tetragonal Sc2VGaC in P4/mmm, tetragonal; r²SCAN; formation energy: -0.7 eV per atom
AuCrS4 in P2/m; r²SCAN shifted to the HSE06 gap; theoretical onset above band gap: 1.00 eV; onset of direct absorption at 10 per μm: 2.29 eV; direct absorption at 589 nm: 4.6 per μm; efficiency of an ideal solar cell 0.5 μm thick by direct absorption: 10.2 %
rhombohedral Sc8AsP3Te4 in R-3m, rhombohedral; r²SCAN; resistivity times mean free path along worst axis: 53.9 ×10⁻¹⁶ Ω m²
monoclinic La3SmN4 in P2/c, monoclinic; r²SCAN; hole mass (at 4° from [101]): 0.68 m_e; hole mass (along b): 0.70 m_e; hole mass (at 4° from [10−1]): 0.96 m_e
orthorhombic Gd4CCl6 in Pbam, orthorhombic; HSE; theoretical band gap: 0.0 eV
monoclinic Ag4ZnPd3O8 in C2/m, monoclinic; r²SCAN; net magnetic moment: 0.0 μB per atom
monoclinic RbErSnTe3 in P2_1/m, monoclinic; r²SCAN+rVV10 (remark: 4f levels left out); energy above hull: 20 meV/atom; density: 5.55 g/cm³; formation energy with spin-orbit coupling: -1.149 eV/atom
cubic Fr2LiMoBr6 in Fm-3m, cubic; r²SCAN+U+rVV10; nearest neighbours (Mo–Br): 2.63 Å; nearest neighbours (Li–Br): 2.76 Å; nearest neighbours (Fr–Br): 3.82 Å
rhombohedral K3Ce3PuS8 in R-3m, rhombohedral; r²SCAN+rVV10; states at the Fermi level: 1.00 per eV per atom
orthorhombic Tb6CoTe2 in Pmc2_1, orthorhombic; r²SCAN+rVV10; electrons per atom (filled shells, Tb 5d): 2.3; band centre from the Fermi level (filled shells, Tb 5d): -1.68 eV; electrons per atom (filled shells, Co 3d): 7.9; band centre from the Fermi level (filled shells, Co 3d): -1.76 eV; electrons per atom (filled shells, Te 5s): 1.6; band centre from the Fermi level (filled shells, Te 5s): -12.52 eV
K3ReCl7 in Cm; r²SCAN+rVV10; electron density of states mass: 23 m_e; effective density of conduction states at 300 K: 2.8e+21 per cm³; distance to the next conduction band of its spin: 0.00 eV; hole mass: 28 m_e; hole density of states mass: 13 m_e; effective density of valence states at 300 K: 1.2e+21 per cm³
orthorhombic In2CrS4 in Imma, orthorhombic; r²SCAN; plasma frequency: 0.59 eV; rms Fermi velocity: 2.05 ×10⁵ m/s; resistivity times mean free path: 334 ×10⁻¹⁶ Ω m²; lowest plasma frequency: 0.45 eV; highest plasma frequency: 0.71 eV; resistivity times mean free path along best axis: 219 ×10⁻¹⁶ Ω m²